DFT results

Task: estimate the mBJ result for rhombohedral Zn4SI6 [R3].
Answer: theoretical TB-mBJ bandgap 3.56 eV

Q: What does mBJ give for orthorhombic AgHgGaSe3 [C222_1]?
A: The theoretical TB-mBJ bandgap is 1.48 eV.

Q: What does mBJ give for GaGe2Te [R3m]?
A: The theoretical TB-mBJ bandgap is 0.83 eV.